According to harmonic transition-state theory on r2SCAN+rVV10//rev-vdW-DF2, the reaction Ni(iPr-amd)2* + H* → Ni(iPr-amd)* + HiPr-amd* on Ni/Si-terminated NiSi(111) precovered with 2.6 H per nm² (1.54 nm² cell, HiPr-amd: N,N'-diisopropylacetamidine, iPr-amd: N,N'-diisopropylacetamidinate) (remark: the same calculation in rev-vdW-DF2 missed its lab check on clean surfaces' barriers; the layer rearranges into a higher form than its reference, and a lower one may exist; a lower path may have been missed; may be too fast, as any rise to the separated fragments isn't counted) has a log10 k<sub>fwd</sub> (s⁻¹ per site, unit coverages) at 200 °C of 5.3, a log10 k<sub>fwd</sub> (s⁻¹ per site, unit coverages) at 300 °C of 6.6 and a log10 k<sub>fwd</sub> (s⁻¹ per site, unit coverages) at 400 °C of 7.5. At the ωB97M-V/C-PCM//B3LYP-D4 level, the aqueous cleavage of the Si-N bond of SiCl(OH)2-NHSiH3 (a cluster model of nitride with leftover Cl) by OH⁻ with N(CH3)4⁺ (1 M pre-complexed etchant, +3 explicit H2O, associative route) (remark: this method missed its lab check) shows a relative free energy of the product complex (PC) at 25 °C, with the sum of the isolated reactants set to zero of -66.7 kJ mol⁻¹. At the rev-vdW-DF2 level, the reaction Al(CH3)2ClI* → Al(CH3)ClI* + CH3* on Al/Cu-terminated η2-CuAl(001) (axes b < c < a) (remark: this method missed its lab check) shows a barrier height from the adsorbed reactant to the transition state of 0.91 eV. According to PBE0-D3(BJ)/SMD//B3LYP-D4, Si–N bond cleavage by aqueous H<sub>2</sub>F<sub>3</sub>⁻ in the silicon nitride cluster model Si(OH)F<sub>2</sub>-NHSiH<sub>3</sub> (explicit solvation by 3 further H2O, 1 mol dm⁻³ etchant, by an associative mechanism) (remark: this method missed its lab check; ωB97M-V's Si-N barriers are far below those from measured etch rates) has an activation free energy at 25 °C (largest rise from the reactants or any earlier minimum) of 31.5 kJ mol⁻¹ and a decadic logarithm of the Eyring–Polanyi rate per bond in s⁻¹ at 25 °C with etchant at 1 mol dm⁻³ of 7.3. At the r2SCAN meta-GGA level, AlAs [F-43m] (in compression along [111], other stresses relaxed) (remark: not checked against measurements; approximate; only a few wavevectors were tested) shows a σ<sub>true</sub> at first loss of stability (by phonon softening) of 24.4 GPa and a compressive engineering strain at first instability of 18.8 %. According to LAK on r2SCAN geometries, an O atom (bonded to 2 In and 2 Ga; 3.28 Å from the defect) at interstitial H (charge +1; as a hydroxyl; nearest metals Ga at 2.2 Å, Ga at 2.5 Å, In at 2.6 Å, Ga at 2.8 Å and Ga at 3.0 Å) in amorphous In-Ga oxide (In:Ga = 1:5) (remark: such values missed their lab check; a learned potential made the glass) has a ¹⁷O quadrupole coupling constant (C_Q) of -2.37 MHz. At the DFT (PBEsol) level, Zr at the (20-21)[1-210] symmetric tilt grain boundary in hcp Ru (one solute atom per 0.72 nm²) (remark: the same calculation in r2SCAN missed its lab check) shows a min E<sub>seg</sub> vs. substitutional solute in bulk Ru (E<sub>seg</sub> < 0: segregation favored) of -1.01 eV. According to vdW-DF2, OH adsorbate on the clean (110) surface of niobium (adsorbed without dissociation, 0.81/nm²) (remark: the same calculation in r2SCAN+rVV10 missed its lab check) has an adsorption energy (negative if bound) of -4.73 eV. At the r2SCAN with HSE06 band edges level, boron incorporated on the magnesium sublattice (B<sub>Mg</sub>) in ordered Mg<sub>0.125</sub>Zn<sub>0.875</sub>Se [F-43m, no. 216] (ordered alloy, chemical potentials referenced to the elemental phases) (remark: not checked against measurements) shows a formation energy ΔE<sub>f</sub> with the Fermi level at the center of the bandgap of 3.52 eV and a preferred defect charge q with the electron chemical potential at mid-gap of 1 e. At the r2SCAN+rVV10 level, the reaction B-N + HCl → B-Cl + H-N of one molecule with one B-N bond in amorphous sp²-bonded BN (at one 1.51 Å bond picked for a low product, with the attacked B bonded to 3 N, and the leaving N to 3 B at angles of 105° and 135° to the bond, before the molecule comes) (remark: the glass is a bond-switching model) shows a Bader charge on the attacked B atom of 2.28 e and a Bader charge on the leaving N atom of -2.23 e. At the HSE06 ΔSCF on r2SCAN+rVV10 geometries level, a surface Hf atom (bonded to 6 O, and to Cl of the adsorbate; 1.3 Å below the adsorbate-free surface's top heavy atom) beside reacted SiMe2Cl2 (split into C2H6ClSi (on O) and Cl (on Hf)) on amorphous HfO2 with 6.7 OH per nm² (coverage 0.84 per nm²) (remark: its lab check passed, but had no case like this; one small patch, and a learned potential made the glass; its calibration, in a metal, may not carry over; other products may be lower; less sure for a transition metal in a compound) shows a binding energy E<sub>b</sub> of the hafnium 4f7/2 level with respect to the vacuum level of the surface without adsorbates (calibrated to one measured line) of 21.44 eV. At the ωB97M-V//r2SCAN+rVV10 level, the reaction Al(acnac)2* + F* → Al vacancy + AlF(acnac)2(g) (acnac = 4-iminopent-2-en-2-olate) at a top Al atom (originally bonded to 6 F) on alpha-AlF<sub>3</sub> (01-12), 6-fold coordinated site (1.92 nm² surface cell) (remark: not checked against measurements; a state may be metastable) shows an etch product desorption energy of 5.87 eV. At the r2SCAN meta-GGA level, an O atom (bonded to 3 Ga; 2.72 Å from the defect) at an O vacancy holding two H (charge 0; as two H on metals; the missing O was bonded to 3 Ga; nearest metals Ga at 1.9 Å, Ga at 2.1 Å, Ga at 2.6 Å, Ga at 3.0 Å and Ga at 3.4 Å) in amorphous Ga-Zn oxide (Ga:Zn = 5:1) (remark: such values missed their lab check; a learned potential made the glass) shows a ¹⁷O quadrupole coupling constant (C_Q) of 6.43 MHz and an EFG tensor asymmetry of 0.07. According to r2SCAN meta-GGA, a Zn atom (neighbours O at 1.87 and 1.88 Å; nearest metal Zn at 2.59 Å; 2.51 Å from the defect) at an O vacancy holding one H (charge 0; as H on metal; the missing O was bonded to 1 Ga and 3 Zn; nearest metals Ga at 2.0 Å, Zn at 2.0 Å, Zn at 2.5 Å, Zn at 2.5 Å and Zn at 2.8 Å) in amorphous Ga-Zn oxide (Ga:Zn = 1:2) (remark: not checked against measurements; a learned potential made the glass; the isotropic part lacks core polarization; this form is never the stable one in HSE06) has an A<sub>iso</sub>(⁶⁷Zn) of 312 MHz, a ⁶⁷Zn HFC tensor principal value of least magnitude of 299 MHz, a principal ⁶⁷Zn HFCC (middle in magnitude) of 306 MHz and a principal ⁶⁷Zn HFCC (largest in magnitude) of 332 MHz. At the transition-state theory on ωB97M-V//r2SCAN+rVV10 level, the reaction Ge-H* + AlCl3 → Ge-Cl* + AlHCl2 (ligand's swap with surface hydrogen) on germanium (100)-(2×1) surface, dimer dangling bonds each saturated by one H (1.28 nm² surface cell) (remark: not checked against measurements; the products lie above the transition state) shows a log10 of the rate in s⁻¹ per unoccupied site for gas-phase reactant at 1 Torr crossing the barrier at 200 °C of 0.3, a log10 of the rate in s⁻¹ per unoccupied site for gas-phase reactant at 1 Torr crossing the barrier at 300 °C of 0.5, a log10 of the rate in s⁻¹ per unoccupied site for gas-phase reactant at 1 Torr crossing the barrier at 400 °C of 0.7, a log10 k<sub>ads</sub>→TS (k in s⁻¹) at 100 °C of -0.2, a log10 k<sub>ads</sub>→TS (k in s⁻¹) at 200 °C of 2.5 and a log10 k<sub>ads</sub>→TS (k in s⁻¹) at 300 °C of 4.3. According to r2SCAN meta-GGA, an O atom (bonded to 1 In, 1 Ga and 2 Zn; 3.97 Å from the defect) at interstitial H (charge +1; as a hydroxyl; nearest metals In at 2.6 Å, In at 2.7 Å, In at 2.8 Å, In at 2.9 Å and Ga at 3.1 Å) in a-In–Ga–Zn–O with cation ratio In:Ga:Zn = 4:2:3 (remark: such values missed their lab check; a learned potential made the glass) has a ¹⁷O quadrupole coupling constant (C_Q) of -2.43 MHz and an EFG tensor asymmetry of 0.84. According to r2SCAN meta-GGA, an O vacancy near the interface of Hf0.5Zr0.5O2/SiO2 on Si(001) (4.6 Å into the amorphous Hf0.5Zr0.5O2 from interface 2, the first interface of SiO2 with Hf0.5Zr0.5O2, at a site bonded to 2 Hf + 1 Zr) (remark: one site in one model; one charge is only metastable; the glass itself may hold the carrier; not converged with the cell's size; a lower structure may be missing; the same calculation in HSE06 missed its lab check) has a defect level (+2/+1) above E<sub>V</sub> of silicon of 0.96 eV. At the r2SCAN meta-GGA level, an O atom (bonded to 1 Ga and 2 Zn; to 1 In, 1 Ga and 2 Zn without the defect; 3.47 Å from the defect) at interstitial H (charge -1; as a hydroxyl; nearest metals In at 2.5 Å, Zn at 2.6 Å, In at 2.7 Å, In at 2.7 Å and Zn at 2.8 Å) in amorphous In-Ga-Zn oxide (In:Ga:Zn = 1:2:1) (remark: such values missed their lab check; a learned potential made the glass; it may ionize in a larger cell; metals trap two of the electrons, and in HSE06 such forms are almost never as stable as charge +1; includes a lasting rearrangement of the glass) shows a ¹⁷O quadrupole coupling constant (C_Q) of -4.72 MHz and an EFG tensor asymmetry of 0.73. According to LAK on r2SCAN geometries, an O atom (bonded to 2 In, 1 Ga and 1 Zn; 3.35 Å from the defect) at an O vacancy holding one H (charge -1; as H on metal; the missing O was bonded to 3 In and 1 Zn; nearest metals In at 1.6 Å, In at 2.0 Å, Zn at 2.1 Å, In at 2.7 Å and In at 3.4 Å) in a-In–Ga–Zn–O with cation ratio In:Ga:Zn = 5:1:3 (remark: such values missed their lab check; a learned potential made the glass; it may ionize in a larger cell; metals trap two of the electrons, and in HSE06 such forms are almost never as stable as charge +1) has a ¹⁷O quadrupole coupling constant (C_Q) of -2.90 MHz. According to ωB97X-D3(BJ), gaseous VCp(OH) (name: (cyclopentadienyl)(hydroxo)vanadium) has a Hirshfeld charge of the vanadium atom of 0.29 e, a net Hirshfeld charge on the C₅H₅ ligand of -0.06 e, a net Hirshfeld charge of the hydroxide ligand of -0.23 e, a V Hirshfeld spin population of 2.78, a Hirshfeld spin density on the cyclopentadienyl ligand of 0.20 and an unpaired spin population on the hydroxyl ligand from Hirshfeld analysis of 0.02. According to HSE06 hybrid DFT, polar orthorhombic (Pca21) HfO2 with Na on 6.25% of the cation sites and compensating vacancies on 4.69% of the O sites (stress-free, one quasi-random Hf30Na2O61 cell, single domain, axis 1 the long one and 3 along the polarization as counted from fluorite) (remark: not checked against measurements; the polar phase is strongly distorted) has a 31 component of the piezoelectric stress tensor e of 0.52 C m⁻², a 32 component of the piezoelectric stress tensor e of -1.01 C m⁻², a 15 component of the piezoelectric stress tensor e of 0.19 C m⁻² and a 24 component of the piezoelectric stress tensor e of 0.75 C m⁻². According to r2SCAN molecular dynamics, the recoil ejection of O from the surface of a-Si<sub>2</sub>N<sub>2</sub>O bearing 1.7 NH<sub>2</sub>, 3.4 OH and 3.4 NH per nm² (PKA: O with 2 O–Si bonds to the surface, depth from topmost atom: 2.79 Å, direction: outward normal, cell: 1.18 nm², temperature: 0 K) (remark: not checked against measurements; a learned potential made the glass) has an estimated outward kinetic energy of the ejected O atom after a recoil of 17.06 eV of 1.79 eV. According to harmonic transition-state theory on optB88-vdW//rev-vdW-DF2, the reaction HfH(NH2)CpCl* → HfH(NH2)Cl* + (Cp)* on Hf/N-terminated HfN(100) (remark: the same calculation in rev-vdW-DF2 missed its lab check on barriers) has a log₁₀ of the forward rate constant k<sub>f</sub> (s⁻¹) at 200 °C of -5.6, a log₁₀ of the forward rate constant k<sub>f</sub> (s⁻¹) at 300 °C of -2.3, a log₁₀ of the forward rate constant k<sub>f</sub> (s⁻¹) at 400 °C of 0.0 and a log10(k<sub>rev</sub>/s⁻¹) at 300 °C, per site at unit coverages of 2.4. According to r2SCAN+rVV10, a gain peak (mostly the symmetric C-H stretch of CH3 bonded to Si) in the infrared difference spectrum (after less before, reacting groups only, field normal to the surface, 20 cm-1 line width) of the step SiMe3(NMe2) → SiMe3* + NMe2* on bare InAs(110) (cell area 1.6 nm²) (remark: the product may have lower forms) has a harm. freq. of 3006 1/cm.